First-principles data

With PBEsol on HSE06 geometries, we obtain for Mn on Ga's site in β-Ga2O3 (C2/m) (charge -1, spin 5/2, on the Ga site with 6 O at a mean 2.00 Å, about Cs symmetry) an integrated spin density summed over all Ga sites of 0.08 electrons, an integrated spin density summed over all Mn sites of 4.47 electrons and an integrated spin density summed over all O sites of 0.46 electrons. Calculations on the In_{Ga}–Mn_{Ga} complex in wurtzite GaN (P63mc) (q = +1, S = 3/2, approximately C1 symmetry) with r2SCAN on HSE06 geometries yield an integrated spin density summed over all Ga sites of 0.11 electrons, an integrated spin density summed over all In sites of 0.01 electrons, an integrated spin density summed over all Mn sites of 2.89 electrons and an integrated spin density summed over all N sites of -0.01 electrons.